Formula & Space group & System & Method & Remark & Surface energy γ [J/m²] \\
\hline
monoclinic Pd4AuIn(100) surface & C2/m & 4.2 Å film & r²SCAN & - & 1.6 \\
wurtzite-derived Mg2SbN3(100) surface & Cmc21 & 15.4 Å film & vdW-DF3-opt2 & doubtful: it includes the strain energy of another functional's geometry & 1.5 \\
tetragonal Zr4CuAs(101) surface & P4/mcc & 8.3 Å film & N12 & doubtful: it includes the strain energy of another functional's geometry & 1.9 \\
tetragonal Ta8Sn(110) surface & I4/mmm & 6.9 Å film & HSE06 & doubtful: it includes the strain energy of another functional's geometry & 3.2 \\
tetragonal Sr2Zn3As2O2(100) surface & I4/mmm & 6.1 Å film & PET-OMat-S (machine-learned potential) & - & 0.8 \\
orthorhombic Pd3In2As(010) surface & Cmc21 & 10.2 Å film & PBEsol & - & 1.0 \\
rhombohedral V2O3(11-20) surface & R-3 & 4.8 Å film & PET-OMat-S (machine-learned potential) & - & 1.3 \\
cubic FeCo2Ga(110) surface & Fm-3m & 8.0 Å film & r²SCAN & - & 2.2 \\
tetragonal Ti2Si(100) surface & I4/mcm & 6.1 Å film & PBEsol & - & 2.9 \\
tetragonal CeNi2Si2(100) surface & I4/mmm & 4.0 Å film & HISS & doubtful: it includes the strain energy of another functional's geometry & 2.0 \\
tetragonal YTiGe(100) surface & I4/mmm & 4.0 Å film & r²SCAN & - & 1.6 \\
Cu2ZnI4 & I-42m & (101) surface, 5.3 Å film & r2SCAN+D3(BJ)-ATM & - & 0.2 \\
tetragonal Ti2Mo2Rh(110) surface & I4/mmm & 4.4 Å film & PET-OMat-S (machine-learned potential) & - & 2.2 \\
CdSiN2 & Pna21 & (010) surface, 16.7 Å film & PBEsol & - & 1.9 \\
triclinic Ag5In4(001) surface & P-1 & 8.8 Å film & LDA & doubtful: it includes the strain energy of another functional's geometry & 0.9 \\
BaPd2Ge & P63/mmc & (11-20) surface, 6.6 Å film & PET-OMat-S (machine-learned potential) & - & 0.7 \\